DFT results

Within HISS, CaTlSeCl (R3m) (at the lattice parameters of CaTlSeBr) is found to have a calculated band gap of 3.37 eV.

Ru3CdSiGe (I4/mmm) was studied in rev-vdW-DF2, where its calculated band gap equals 0.00 eV.

Within optB86b-vdW, MoWN4 (Pmm2) is found to have a calculated band gap of 1.05 eV.

Cu2Tl2Se3S (C2) (at p = 4 GPa) was studied in B1WC (remark: doubtful: the k-mesh, or the interpolation on it, may be too coarse), where its calculated band gap equals 0.36 eV.

Ta2Al (Fmmm) was studied in DFT-HSE06, where its calculated band gap equals 0.00 eV. In the lab, Ta2Al (P42/mnm) shows a band gap of 0 eV (metallic, no gap).

Within DFT-HSE06, InGa5NPBi4 (Pmm2) is found to have a calculated band gap of 0.00 eV.

Within r2SCAN+rVV10, MgCrO4 (magnesium chromate) (P2_1/c) (at the lattice parameters of MgMoO4) is found to have a calculated band gap of 3.04 eV.

Mg4GeS5 (I4) was studied in DFT (LDA), where its calculated band gap equals 1.23 eV.

Within DFT-HSE06, LiScIrP (F-43m) is found to have a calculated band gap of 0.70 eV.

Within DFT-HSE06, Cd2SrBr6 (P-62m) is found to have a calculated band gap of 2.12 eV.

TiSiC2 (P-4m2) (at p = 6 GPa) was studied in DFT-HSE06, where its calculated band gap equals 1.53 eV.

Within LDA (VWN), IrBr3 (iridium(III) bromide) (C2/m) is found to have a calculated band gap of 1.25 eV.

Within DFT-HSE06, Hg7S5Te2 (R3m) (at the lattice parameters of Cd7S5Te2) is found to have a calculated band gap of 0.00 eV.

Within B3LYP, GaAlN2 (R3m) (-1% equibiaxial strain in (0001)) is found to have a calculated band gap of 4.57 eV.

Within DFT-HSE06, K4InI3Br2 (C2/m) is found to have a calculated band gap of 3.37 eV.

Hf2SnS4TeSe (Cm) was studied in DFT (LDA), where its calculated band gap equals 0.00 eV.